When a Zn atom (bonded to 4 O; 3.31 Å from the defect) at interstitial H (charge -1; as H on metal; nearest metals Ga at 1.6 Å, In at 2.3 Å, Zn at 2.7 Å, Ga at 3.0 Å and Ga at 3.0 Å) in amorphous InGaZnO4 of low density (4.75 g/cm³) is calculated with r²SCAN (remark: such values missed their lab check; a learned potential made the glass; usually not the lowest form at this charge; includes a lasting rearrangement of the glass; the sign means little, as η is near 1), the ⁶⁷Zn quadrupolar coupling constant C_Q is -13.0 MHz and the quadrupolar asymmetry is 0.97.